First-principles data

| Crystal | Space group | Theory | Mean electron mass [electron masses] |
|---|---|---|---|
| Ba2MgSeO6 | Fm-3m | PBEsol | 0.28 |